Calculated properties

According to LDA, HfPtS2Se2 [Pm] (-3% axial strain along [010] at fixed cross-section) has a theoretical band gap E_g of 0.2 eV.

At the HSE06 level, BaSrAl8 [Cmmm] shows a theoretical band gap E_g of 0.0 eV.